Simulation summary

With r2SCAN meta-GGA, we obtain for the (11-20) surface of VMoN2 (space group P-6m2) (8.4 Å film) a work function φ of 4.39 eV.